Relaxed structures from a DFT study of Ti substituting for Ni at the Σ7 (321)[-111] symmetric tilt grain boundary in CsCl-type NiAl

They can include metastable forms and reference structures, such as a clean host or a free molecule. Learned potentials proposed many of the starting structures, and made any amorphous part.

A periodic cell (Al102Ni101Ti), relaxed in r2SCAN with the first 30 atoms held:
204
Lattice="8.267 -6.1864 0 6.6136 6.1864 0 0 0 26.4882" pbc="T T T"
Ni 4.889 -1.065 0.619
Ni 9.85 -1.065 0.619
Al 2.415 -1.02 0.623
Al 7.375 -1.02 0.623
Al 12.336 -1.02 0.623
Ni 6.543 5.121 0.619
Al 7.396 -4.945 1.087
Al 4.09 1.241 1.087
Al 9.05 1.241 1.087
Ni 1.607 1.285 1.193
Ni 6.567 1.285 1.193
Ni 11.527 1.285 1.193
Al 2.444 1.019 24.663
Al 7.404 1.019 24.663
Al 12.364 1.019 24.663
Ni 3.351 -1.249 24.97
Al 5.839 -1.201 24.968
Ni 8.311 -1.249 24.97
Al 10.8 -1.201 24.968
Ni 13.272 -1.249 24.97
Al 7.493 4.985 24.968
Ni 8.145 -5.233 25.117
Ni 4.839 0.953 25.117
Ni 9.799 0.953 25.117
Ni 6.596 -3.211 26.038
Al 9.125 -3.242 26.006
Al 5.818 2.944 26.006
Al 10.779 2.944 26.006
Ni 3.29 2.975 26.038
Ni 8.25 2.975 26.038
Ni 6.432 -2.777 2.068
Ni 11.393 -2.776 2.07
Al 3.997 -2.743 2.133
Al 8.958 -2.74 2.137
Al 5.65 3.444 2.132
Ni 8.087 3.405 2.062
Al 0.769 -0.498 2.789
Ni 3.264 -0.464 2.771
Al 5.73 -0.497 2.796
Ni 8.225 -0.466 2.771
Al 10.69 -0.498 2.794
Ni 13.186 -0.468 2.773
Ni 8.141 -4.509 3.518
Al 2.37 1.678 3.547
Ni 4.839 1.682 3.524
Ni 9.802 1.676 3.525
Al 7.332 1.678 3.55
Al 12.293 1.678 3.555
Al 7.347 -2.279 4.318
Al 12.308 -2.276 4.312
Ni 6.539 3.9 4.343
Al 8.999 3.903 4.307
Ni 4.878 -2.284 4.353
Ni 9.843 -2.287 4.362
Ni 1.58 -0.082 5.057
Al 4.056 -0.071 5.081
Ni 6.537 -0.067 5.073
Al 9.01 -0.076 5.078
Ni 11.494 -0.072 5.07
Al 13.973 -0.072 5.084
Al 9.001 -4.067 5.831
Ni 3.225 2.143 5.838
Ni 8.182 2.135 5.848
Al 10.662 2.128 5.848
Ni 6.532 -4.051 5.86
Al 5.703 2.136 5.856
Ni 3.245 -1.861 6.593
Ni 8.223 -1.853 6.617
Al 5.727 -1.832 6.616
Al 10.688 -1.83 6.645
Ni 4.882 4.35 6.598
Al 7.367 4.341 6.618
Al 2.38 0.364 7.321
Ni 8.156 -5.822 7.386
Ni 4.848 0.373 7.378
Al 7.341 0.374 7.351
Ni 9.794 0.367 7.355
Al 12.292 0.37 7.351
Al 7.37 -3.608 8.15
Ni 9.826 -3.613 8.116
Al 4.056 2.586 8.114
Al 9.007 2.578 8.149
Ni 4.891 -3.557 8.167
Ni 6.552 2.603 8.206
Al 4.1 -1.369 8.924
Ni 6.62 -1.42 8.877
Al 5.744 4.806 8.908
Ni 8.268 4.785 8.869
Al 9.08 -1.39 8.957
Ni 11.574 -1.383 9.011
Al 8.973 -5.446 9.633
Al 5.669 0.728 9.621
Ni 8.103 0.735 9.635
Ni 3.142 0.787 9.574
Al 10.608 0.828 9.565
Ni 13.059 0.832 9.599
Al 10.72 -3.169 10.367
Ni 4.915 3.004 10.368
Ni 9.903 3.131 10.409
Ni 8.249 -3.095 10.454
Al 5.738 -3.029 10.477
Al 7.369 3.233 10.507
Al 2.497 -0.97 11.403
Al 7.363 -0.985 11.415
Al 12.693 -1.012 11.383
Al 7.404 -4.94 11.733
Ti 10.095 -0.91 11.743
Al 4.073 1.222 11.732
Ni 11.504 1.211 11.701
Ni 1.617 1.289 11.734
Ni 6.528 1.304 11.715
Al 8.964 1.395 11.705
Ni 5.014 -0.949 11.948
Ni 6.783 5.316 12.118
Ni 11.534 -2.887 12.728
Al 4.079 -2.966 12.776
Ni 6.562 -2.966 12.802
Al 5.74 3.248 12.782
Ni 8.259 3.302 12.838
Al 8.983 -3.019 12.853
Al 7.501 1.003 13.847
Ni 9.968 0.982 13.818
Ni 8.318 -5.142 13.906
Al 2.533 1.002 13.873
Al 12.437 0.988 13.853
Ni 5.026 1.052 13.872
Al 5.82 -1.253 14.369
Ni 8.314 -1.286 14.431
Ni 13.264 -1.283 14.433
Ni 3.349 -1.305 14.451
Al 10.78 -1.299 14.467
Al 7.479 4.931 14.456
Ni 6.785 -3.432 15.322
Ni 3.488 2.745 15.328
Ni 8.448 2.744 15.336
Al 9.219 -3.466 15.441
Al 5.923 2.731 15.399
Al 10.875 2.716 15.387
Ni 6.671 0.463 16.023
Al 9.16 0.482 16.049
Ni 11.627 0.469 16.042
Ni 1.708 0.468 16.055
Al 4.199 0.482 16.053
Al 14.107 0.484 16.074
Al 2.592 -1.692 16.814
Ni 5.08 -1.694 16.784
Al 7.546 -1.688 16.807
Ni 10.039 -1.695 16.826
Al 12.509 -1.689 16.815
Ni 6.733 4.491 16.825
Al 5.881 -3.91 17.58
Ni 8.341 -3.906 17.641
Al 2.583 2.275 17.591
Ni 5.048 2.279 17.623
Al 7.539 2.269 17.581
Ni 10.003 2.275 17.618
Ni 3.389 0.068 18.326
Al 5.871 0.065 18.341
Ni 8.347 0.066 18.327
Ni 13.313 0.068 18.343
Al 0.913 0.07 18.359
Al 10.832 0.069 18.355
Al 4.223 -2.125 19.114
Ni 6.699 -2.138 19.114
Al 9.181 -2.125 19.13
Ni 11.658 -2.136 19.12
Ni 8.354 4.047 19.116
Al 5.874 4.058 19.128
Al 7.503 -4.346 19.902
Ni 9.976 -4.331 19.879
Al 4.199 1.837 19.894
Al 9.159 1.837 19.89
Ni 6.67 1.852 19.866
Ni 11.628 1.858 19.867
Al 2.592 -0.364 20.601
Ni 5.086 -0.354 20.648
Al 7.55 -0.365 20.6
Al 12.509 -0.363 20.607
Ni 10.044 -0.35 20.661
Ni 6.737 5.835 20.657
Al 5.868 -2.57 21.4
Ni 8.35 -2.607 21.449
Al 10.829 -2.569 21.404
Ni 5.039 3.577 21.442
Al 7.52 3.614 21.4
Ni 10 3.579 21.438
Ni 6.611 -4.768 22.172
Al 9.131 -4.801 22.23
Ni 3.304 1.417 22.172
Al 5.825 1.385 22.223
Ni 8.265 1.417 22.165
Al 10.785 1.388 22.225
Ni 1.836 -0.791 22.845
Ni 6.797 -0.79 22.847
Ni 11.757 -0.787 22.85
Al 4.258 -0.739 22.877
Al 9.218 -0.734 22.883
Al 5.91 5.448 22.881
Al 7.479 -3.13 23.735
Ni 4.995 -3.032 23.663
Ni 9.954 -3.032 23.664
Al 4.173 3.057 23.734
Al 9.133 3.056 23.733
Ni 6.649 3.154 23.662

A periodic cell (Al102Ni101Ti), relaxed in r2SCAN with the first 30 atoms held:
204
Lattice="8.267 -6.1864 0 6.6136 6.1864 0 0 0 26.4882" pbc="T T T"
Ni 4.889 -1.065 0.619
Ni 9.85 -1.065 0.619
Al 2.415 -1.02 0.623
Al 7.375 -1.02 0.623
Al 12.336 -1.02 0.623
Ni 6.543 5.121 0.619
Al 7.396 -4.945 1.087
Al 4.09 1.241 1.087
Al 9.05 1.241 1.087
Ni 1.607 1.285 1.193
Ni 6.567 1.285 1.193
Ni 11.527 1.285 1.193
Al 2.444 1.019 24.663
Al 7.404 1.019 24.663
Al 12.364 1.019 24.663
Ni 3.351 -1.249 24.97
Al 5.839 -1.201 24.968
Ni 8.311 -1.249 24.97
Al 10.8 -1.201 24.968
Ni 13.272 -1.249 24.97
Al 7.493 4.985 24.968
Ni 8.145 -5.233 25.117
Ni 4.839 0.953 25.117
Ni 9.799 0.953 25.117
Ni 6.596 -3.211 26.038
Al 9.125 -3.242 26.006
Al 5.818 2.944 26.006
Al 10.779 2.944 26.006
Ni 3.29 2.975 26.038
Ni 8.25 2.975 26.038
Al 4.001 -2.756 2.135
Ni 6.434 -2.791 2.07
Al 8.959 -2.755 2.133
Ni 11.395 -2.791 2.063
Al 5.655 3.433 2.132
Ni 8.09 3.397 2.07
Al 0.773 -0.516 2.795
Ni 3.267 -0.486 2.767
Al 5.735 -0.52 2.793
Ni 8.23 -0.488 2.777
Al 10.694 -0.518 2.794
Ni 13.19 -0.484 2.77
Ni 8.153 -4.531 3.524
Al 2.376 1.652 3.541
Ni 4.847 1.652 3.511
Al 7.341 1.651 3.549
Ni 9.806 1.653 3.525
Al 12.3 1.651 3.55
Al 7.358 -2.316 4.316
Al 12.316 -2.313 4.306
Al 9.009 3.872 4.313
Ni 4.892 -2.326 4.356
Ni 9.856 -2.326 4.35
Ni 6.542 3.87 4.352
Ni 1.592 -0.109 5.066
Al 4.065 -0.116 5.067
Ni 6.551 -0.117 5.066
Al 9.03 -0.116 5.09
Ni 11.513 -0.116 5.062
Al 13.99 -0.11 5.085
Ni 3.233 2.085 5.824
Al 5.716 2.078 5.83
Al 10.674 2.069 5.844
Ni 6.549 -4.1 5.851
Al 9.024 -4.105 5.857
Ni 8.199 2.089 5.852
Ni 3.279 -1.908 6.594
Al 5.748 -1.893 6.632
Ni 8.22 -1.905 6.606
Al 10.694 -1.898 6.623
Ni 4.922 4.272 6.59
Al 7.399 4.3 6.613
Al 2.402 0.316 7.344
Ni 4.865 0.302 7.335
Al 7.361 0.302 7.337
Al 12.321 0.3 7.333
Ni 8.186 -5.883 7.393
Ni 9.829 0.294 7.403
Ni 4.9 -3.662 8.145
Al 7.388 -3.674 8.131
Al 4.063 2.499 8.1
Ni 6.564 2.54 8.142
Al 9.044 2.516 8.138
Ni 9.859 -3.644 8.205
Al 4.122 -1.453 8.923
Ni 11.604 -1.492 8.886
Al 5.775 4.724 8.928
Ni 8.277 4.722 8.88
Ni 6.642 -1.482 8.952
Al 9.08 -1.454 8.955
Ni 3.172 0.719 9.616
Al 5.688 0.699 9.554
Ni 8.126 0.738 9.584
Al 10.665 0.674 9.645
Ni 13.09 0.726 9.582
Al 0.723 0.661 9.656
Ni 4.921 2.906 10.333
Ni 8.24 -3.253 10.412
Al 5.782 -3.222 10.416
Ni 9.927 2.996 10.408
Al 7.43 3.056 10.45
Al 10.718 -3.104 10.496
Al 2.503 -1.053 11.339
Ni 5.06 -1.057 11.271
Al 12.489 -1.093 11.254
Al 7.566 -1.064 11.379
Ni 6.571 1.123 11.677
Al 9.071 1.165 11.728
Al 7.373 -5.075 11.796
Al 4.101 1.124 11.756
Ni 1.617 1.22 11.755
Ni 11.562 1.178 11.784
Ni 6.774 5.185 11.939
Ni 10.151 -0.955 12.021
Al 5.86 3.112 12.646
Al 4.156 -2.854 12.721
Ni 6.635 -2.889 12.712
Al 9.069 -2.96 12.764
Ni 11.652 -2.96 12.809
Ni 8.377 3.218 12.776
Ni 8.339 -5.104 13.919
Al 2.54 1.101 13.901
Al 7.498 1.072 13.859
Ni 9.983 1.133 13.895
Ni 5.012 1.162 13.907
Al 12.423 1.381 13.939
Ti 13.158 -1.11 14.042
Al 5.782 -1.154 14.263
Al 7.564 4.973 14.333
Ni 8.216 -1.256 14.399
Al 10.587 -1.234 14.44
Ni 3.365 -1.2 14.498
Ni 8.422 2.819 15.335
Al 9.182 -3.386 15.418
Ni 6.771 -3.237 15.363
Al 5.905 2.843 15.362
Ni 3.442 2.866 15.359
Al 10.824 2.861 15.409
Ni 11.569 0.537 16.005
Ni 6.622 0.56 16.012
Al 7.464 -5.566 16.079
Ni 1.697 0.555 16.054
Al 4.172 0.577 16.066
Al 9.107 0.558 16.059
Ni 6.708 4.614 16.734
Al 2.56 -1.611 16.823
Ni 5.058 -1.582 16.792
Al 7.522 -1.569 16.84
Ni 9.998 -1.617 16.845
Al 12.488 -1.587 16.806
Al 5.846 -3.821 17.579
Ni 8.311 -3.807 17.637
Ni 9.975 2.339 17.615
Al 2.545 2.351 17.6
Ni 5.01 2.363 17.61
Al 7.501 2.361 17.57
Ni 3.364 0.139 18.331
Al 5.85 0.151 18.348
Ni 8.33 0.154 18.344
Ni 13.281 0.154 18.339
Al 0.882 0.143 18.352
Al 10.809 0.144 18.353
Al 4.199 -2.06 19.115
Ni 6.672 -2.063 19.124
Al 9.16 -2.055 19.144
Ni 11.65 -2.065 19.111
Al 5.861 4.134 19.101
Ni 8.327 4.116 19.107
Al 7.49 -4.28 19.899
Ni 9.961 -4.272 19.876
Al 4.185 1.902 19.889
Ni 6.656 1.924 19.858
Al 9.145 1.907 19.894
Ni 11.617 1.92 19.866
Al 2.572 -0.315 20.602
Ni 5.065 -0.301 20.65
Al 7.533 -0.306 20.607
Al 12.495 -0.309 20.605
Ni 10.03 -0.295 20.663
Ni 6.717 5.889 20.659
Al 5.858 -2.519 21.406
Al 10.82 -2.52 21.402
Ni 5.035 3.631 21.437
Al 7.512 3.667 21.397
Ni 8.341 -2.558 21.463
Ni 9.997 3.628 21.454
Al 9.126 -4.763 22.222
Ni 6.605 -4.728 22.158
Al 5.818 1.427 22.211
Al 10.78 1.427 22.219
Ni 3.296 1.457 22.157
Ni 8.257 1.462 22.162
Ni 1.832 -0.755 22.853
Ni 11.751 -0.751 22.852
Al 4.255 -0.693 22.888
Ni 6.793 -0.748 22.855
Al 9.216 -0.692 22.892
Al 5.907 5.49 22.889
Al 7.475 -3.118 23.738
Ni 4.992 -3.017 23.663
Ni 9.952 -3.016 23.663
Al 4.169 3.071 23.731
Al 9.128 3.071 23.736
Ni 6.645 3.17 23.658

A periodic cell (Al102Ni101Ti), relaxed in r2SCAN with the first 30 atoms held:
204
Lattice="8.267 -6.1864 0 6.6136 6.1864 0 0 0 26.4882" pbc="T T T"
Ni 4.889 -1.065 0.619
Ni 9.85 -1.065 0.619
Al 2.415 -1.02 0.623
Al 7.375 -1.02 0.623
Al 12.336 -1.02 0.623
Ni 6.543 5.121 0.619
Al 7.396 -4.945 1.087
Al 4.09 1.241 1.087
Al 9.05 1.241 1.087
Ni 1.607 1.285 1.193
Ni 6.567 1.285 1.193
Ni 11.527 1.285 1.193
Al 2.444 1.019 24.663
Al 7.404 1.019 24.663
Al 12.364 1.019 24.663
Ni 3.351 -1.249 24.97
Al 5.839 -1.201 24.968
Ni 8.311 -1.249 24.97
Al 10.8 -1.201 24.968
Ni 13.272 -1.249 24.97
Al 7.493 4.985 24.968
Ni 8.145 -5.233 25.117
Ni 4.839 0.953 25.117
Ni 9.799 0.953 25.117
Ni 6.596 -3.211 26.038
Al 9.125 -3.242 26.006
Al 5.818 2.944 26.006
Al 10.779 2.944 26.006
Ni 3.29 2.975 26.038
Ni 8.25 2.975 26.038
Ni 6.434 -2.783 2.062
Ni 11.394 -2.784 2.064
Al 3.999 -2.748 2.13
Al 8.96 -2.748 2.127
Al 5.654 3.435 2.132
Ni 8.09 3.398 2.064
Al 0.774 -0.514 2.788
Ni 3.267 -0.48 2.773
Al 5.734 -0.507 2.794
Ni 8.23 -0.474 2.767
Al 10.695 -0.509 2.788
Ni 13.19 -0.479 2.769
Ni 8.149 -4.523 3.505
Al 2.379 1.66 3.54
Ni 4.847 1.665 3.527
Ni 9.811 1.662 3.514
Al 12.299 1.665 3.54
Al 7.34 1.663 3.551
Ni 4.888 -2.307 4.347
Al 7.353 -2.296 4.299
Ni 9.85 -2.304 4.34
Al 12.318 -2.299 4.305
Ni 6.548 3.875 4.35
Al 9.009 3.879 4.31
Ni 1.593 -0.108 5.051
Al 4.071 -0.1 5.081
Ni 6.552 -0.095 5.072
Al 9.025 -0.093 5.07
Ni 11.513 -0.09 5.053
Al 13.989 -0.097 5.071
Ni 6.546 -4.077 5.831
Al 9.016 -4.097 5.808
Ni 3.241 2.106 5.828
Al 10.676 2.101 5.841
Al 5.719 2.101 5.859
Ni 8.196 2.108 5.854
Ni 3.268 -1.898 6.599
Al 5.74 -1.87 6.612
Ni 8.228 -1.89 6.576
Al 10.703 -1.861 6.604
Ni 4.91 4.321 6.588
Al 7.391 4.31 6.624
Al 2.4 0.317 7.315
Al 7.362 0.337 7.35
Ni 9.824 0.342 7.349
Al 12.319 0.348 7.328
Ni 8.178 -5.858 7.359
Ni 4.87 0.316 7.387
Ni 9.849 -3.652 8.074
Al 7.385 -3.645 8.122
Al 4.086 2.537 8.095
Al 9.033 2.537 8.145
Ni 4.91 -3.602 8.171
Ni 6.568 2.577 8.21
Ni 6.622 -1.464 8.878
Al 9.071 -1.435 8.871
Ni 11.598 -1.429 8.892
Ni 8.295 4.737 8.901
Al 5.775 4.779 8.916
Al 4.118 -1.435 8.952
Al 8.992 -5.475 9.604
Ni 3.168 0.738 9.555
Al 5.705 0.691 9.626
Ni 8.142 0.724 9.63
Al 10.655 0.755 9.576
Ni 13.079 0.8 9.584
Al 10.735 -3.193 10.286
Ni 8.264 -3.157 10.409
Ni 4.954 2.986 10.354
Ni 9.894 2.986 10.43
Al 5.755 -3.092 10.508
Al 7.415 3.14 10.517
Ni 9.991 -1.059 11.15
Al 12.527 -1.023 11.276
Al 2.557 -1.026 11.37
Al 7.448 -1.035 11.351
Al 7.409 -4.987 11.727
Al 4.118 1.207 11.7
Ni 6.595 1.249 11.735
Ni 1.63 1.279 11.682
Al 9.063 1.128 11.77
Ni 11.483 1.136 11.768
Ni 5.117 -0.931 12.004
Ni 6.826 5.266 12.027
Ni 11.566 -2.887 12.542
Al 4.161 -2.938 12.758
Ni 6.739 -2.927 12.818
Al 9.149 -2.881 12.762
Ni 8.312 3.2 12.828
Al 5.735 3.253 12.777
Al 10.747 -0.818 13.598
Al 2.512 0.758 13.744
Ni 8.349 -5.106 13.871
Al 7.484 1.038 13.9
Ni 5.013 1.056 13.878
Al 12.504 1.167 13.892
Ni 9.914 1.321 13.937
Al 5.876 -1.238 14.385
Ni 13.181 -1.229 14.423
Al 7.438 4.908 14.409
Ni 3.363 -1.35 14.478
Ni 8.405 -1.249 14.515
Ti 3.335 3.056 14.929
Ni 6.713 -3.367 15.402
Al 9.043 -3.443 15.441
Al 5.946 2.762 15.423
Ni 8.407 2.814 15.399
Al 10.878 2.776 15.473
Ni 11.571 0.385 15.919
Ni 1.717 0.533 15.986
Al 4.184 0.545 16.037
Ni 6.664 0.495 16.071
Al 9.153 0.529 16.074
Al 14.089 0.521 16.064
Ni 10.041 -1.669 16.769
Al 2.588 -1.632 16.841
Ni 5.073 -1.625 16.805
Al 7.537 -1.641 16.85
Ni 6.766 4.552 16.827
Al 12.543 -1.623 16.894
Al 5.847 -3.901 17.604
Al 2.55 2.328 17.561
Ni 5.007 2.322 17.624
Al 7.515 2.311 17.622
Ni 8.29 -3.87 17.676
Ni 9.969 2.323 17.665
Ni 3.39 0.123 18.317
Ni 8.364 0.094 18.338
Al 10.839 0.098 18.325
Al 0.919 0.116 18.35
Al 5.866 0.112 18.368
Ni 13.34 0.105 18.371
Al 4.22 -2.084 19.128
Ni 6.69 -2.104 19.135
Al 9.179 -2.091 19.122
Ni 11.652 -2.11 19.142
Al 5.879 4.087 19.143
Ni 8.356 4.092 19.145
Al 7.498 -4.315 19.926
Ni 9.977 -4.29 19.858
Al 4.196 1.87 19.901
Ni 6.657 1.881 19.892
Al 9.147 1.864 19.914
Ni 11.614 1.879 19.869
Al 2.594 -0.325 20.602
Al 7.551 -0.338 20.611
Ni 10.049 -0.333 20.644
Al 12.509 -0.339 20.613
Ni 5.088 -0.328 20.668
Ni 6.743 5.858 20.662
Al 5.862 -2.55 21.41
Al 10.822 -2.548 21.412
Al 7.516 3.639 21.416
Ni 9.997 3.611 21.44
Ni 8.347 -2.579 21.457
Ni 5.036 3.601 21.466
Ni 6.602 -4.75 22.181
Al 9.131 -4.777 22.223
Ni 3.302 1.44 22.169
Al 5.82 1.402 22.236
Ni 8.255 1.438 22.178
Al 10.779 1.406 22.223
Ni 1.833 -0.766 22.847
Ni 6.798 -0.774 22.855
Ni 11.756 -0.772 22.853
Al 4.256 -0.717 22.888
Al 9.22 -0.714 22.884
Al 5.913 5.473 22.889
Al 7.477 -3.123 23.738
Ni 4.991 -3.025 23.665
Ni 9.951 -3.024 23.668
Al 4.168 3.063 23.741
Al 9.13 3.066 23.735
Ni 6.643 3.162 23.67

A periodic cell (Al102Ni101Ti), relaxed in r2SCAN with the first 30 atoms held:
204
Lattice="8.267 -6.1864 0 6.6136 6.1864 0 0 0 26.4882" pbc="T T T"
Ni 4.889 -1.065 0.619
Ni 9.85 -1.065 0.619
Al 2.415 -1.02 0.623
Al 7.375 -1.02 0.623
Al 12.336 -1.02 0.623
Ni 6.543 5.121 0.619
Al 7.396 -4.945 1.087
Al 4.09 1.241 1.087
Al 9.05 1.241 1.087
Ni 1.607 1.285 1.193
Ni 6.567 1.285 1.193
Ni 11.527 1.285 1.193
Al 2.444 1.019 24.663
Al 7.404 1.019 24.663
Al 12.364 1.019 24.663
Ni 3.351 -1.249 24.97
Al 5.839 -1.201 24.968
Ni 8.311 -1.249 24.97
Al 10.8 -1.201 24.968
Ni 13.272 -1.249 24.97
Al 7.493 4.985 24.968
Ni 8.145 -5.233 25.117
Ni 4.839 0.953 25.117
Ni 9.799 0.953 25.117
Ni 6.596 -3.211 26.038
Al 9.125 -3.242 26.006
Al 5.818 2.944 26.006
Al 10.779 2.944 26.006
Ni 3.29 2.975 26.038
Ni 8.25 2.975 26.038
Ni 6.43 -2.781 2.064
Ni 11.392 -2.786 2.06
Al 3.996 -2.746 2.131
Al 8.956 -2.749 2.127
Al 5.651 3.439 2.131
Ni 8.086 3.403 2.064
Al 0.772 -0.506 2.793
Ni 3.267 -0.473 2.769
Al 5.732 -0.505 2.791
Ni 8.228 -0.475 2.768
Al 10.692 -0.508 2.787
Ni 13.188 -0.473 2.77
Ni 8.15 -4.517 3.519
Al 2.376 1.665 3.546
Ni 4.845 1.667 3.518
Al 7.336 1.668 3.548
Ni 9.803 1.666 3.511
Al 12.296 1.667 3.54
Ni 4.885 -2.299 4.348
Al 7.352 -2.291 4.302
Ni 9.849 -2.305 4.336
Al 12.31 -2.297 4.304
Al 9.002 3.891 4.309
Ni 6.534 3.886 4.352
Ni 11.505 -0.091 5.049
Ni 1.584 -0.09 5.066
Al 4.06 -0.09 5.073
Ni 6.547 -0.09 5.062
Al 9.022 -0.09 5.074
Al 13.985 -0.089 5.08
Ni 6.541 -4.065 5.825
Al 9.018 -4.079 5.847
Ni 3.23 2.114 5.842
Al 5.71 2.106 5.842
Ni 8.194 2.111 5.846
Al 10.665 2.103 5.828
Ni 3.267 -1.878 6.594
Al 5.736 -1.854 6.622
Ni 8.207 -1.868 6.584
Al 10.683 -1.866 6.596
Ni 4.907 4.304 6.592
Al 7.385 4.322 6.612
Al 2.391 0.347 7.34
Al 7.346 0.343 7.337
Al 12.316 0.347 7.307
Ni 8.177 -5.855 7.385
Ni 4.849 0.346 7.354
Ni 9.818 0.334 7.371
Ni 4.887 -3.62 8.124
Al 7.377 -3.635 8.097
Al 4.069 2.55 8.138
Al 9.03 2.545 8.131
Ni 9.862 -3.599 8.179
Ni 6.546 2.585 8.177
Ni 11.59 -1.43 8.821
Al 4.115 -1.416 8.919
Ni 6.627 -1.433 8.939
Al 9.061 -1.408 8.913
Ni 8.277 4.738 8.867
Al 5.766 4.765 8.937
Al 9.001 -5.487 9.639
Al 10.649 0.723 9.61
Ni 3.164 0.754 9.6
Al 5.685 0.755 9.571
Ni 8.121 0.767 9.593
Ni 13.08 0.773 9.555
Ni 8.228 -3.214 10.347
Al 5.774 -3.174 10.388
Ni 9.91 3.027 10.405
Al 10.699 -3.019 10.461
Ni 4.926 3.013 10.46
Al 7.427 3.087 10.465
Al 12.441 -0.962 11.228
Al 2.474 -1.029 11.31
Ni 5.057 -1.043 11.256
Al 7.527 -1.05 11.393
Al 7.398 -4.992 11.72
Al 4.12 1.097 11.737
Ni 6.57 1.159 11.708
Al 9.079 1.173 11.727
Ni 1.654 1.276 11.75
Ni 11.531 1.267 11.741
Ni 6.761 5.245 11.904
Ni 10.215 -0.955 12.272
Ni 6.578 -2.951 12.74
Al 8.962 -2.955 12.715
Al 4.153 -2.83 12.727
Al 5.98 3.203 12.753
Ni 8.389 3.243 12.794
Ti 11.664 -2.916 13.018
Ni 8.341 -5.141 13.872
Al 2.546 0.887 13.907
Al 7.523 1.043 13.87
Al 12.463 0.994 13.871
Ni 5.032 1.131 13.902
Ni 9.989 1.156 13.897
Al 5.818 -1.206 14.317
Ni 8.289 -1.285 14.38
Ni 13.264 -1.326 14.434
Al 7.491 4.932 14.378
Ni 3.355 -1.311 14.566
Al 10.749 -1.092 14.634
Ni 6.822 -3.392 15.283
Al 9.276 -3.429 15.351
Ni 3.459 2.784 15.411
Al 5.893 2.775 15.41
Ni 8.418 2.785 15.354
Al 10.89 2.784 15.39
Ni 6.659 0.502 16.019
Ni 1.693 0.475 16.084
Al 4.2 0.518 16.075
Al 9.143 0.532 16.082
Al 14.121 0.519 16.053
Ni 11.639 0.587 16.106
Al 7.549 -1.652 16.786
Ni 5.084 -1.646 16.789
Al 12.509 -1.633 16.838
Ni 6.731 4.521 16.814
Al 2.58 -1.666 16.854
Ni 10.019 -1.68 16.884
Ni 8.357 -3.866 17.602
Al 5.895 -3.846 17.584
Al 2.557 2.294 17.632
Ni 5.024 2.324 17.649
Al 7.52 2.3 17.591
Ni 9.996 2.318 17.636
Ni 3.381 0.101 18.345
Al 5.866 0.102 18.348
Ni 8.334 0.094 18.34
Ni 13.3 0.126 18.331
Al 0.897 0.099 18.371
Al 10.82 0.106 18.373
Al 4.221 -2.093 19.125
Ni 6.694 -2.101 19.108
Ni 11.65 -2.107 19.137
Al 5.869 4.098 19.132
Ni 8.347 4.068 19.123
Al 9.165 -2.102 19.152
Al 7.505 -4.313 19.893
Ni 9.969 -4.313 19.9
Al 4.192 1.865 19.912
Ni 6.658 1.883 19.866
Al 9.152 1.862 19.9
Ni 11.628 1.892 19.873
Al 2.584 -0.346 20.611
Al 7.542 -0.341 20.609
Al 12.507 -0.332 20.608
Ni 5.076 -0.331 20.656
Ni 10.042 -0.329 20.67
Ni 6.73 5.863 20.663
Al 5.869 -2.544 21.402
Al 10.825 -2.549 21.417
Ni 5.037 3.606 21.447
Al 7.516 3.637 21.407
Ni 10.001 3.598 21.446
Ni 8.348 -2.59 21.46
Al 9.127 -4.787 22.237
Ni 6.609 -4.745 22.169
Ni 3.301 1.432 22.178
Al 5.822 1.404 22.223
Ni 8.26 1.436 22.166
Al 10.784 1.405 22.227
Ni 1.837 -0.777 22.855
Ni 6.797 -0.772 22.854
Ni 11.757 -0.767 22.854
Al 4.259 -0.721 22.885
Al 9.216 -0.715 22.89
Al 5.91 5.468 22.887
Al 7.476 -3.123 23.739
Ni 4.994 -3.025 23.663
Ni 9.952 -3.027 23.671
Al 4.172 3.064 23.736
Al 9.131 3.061 23.735
Ni 6.648 3.16 23.666
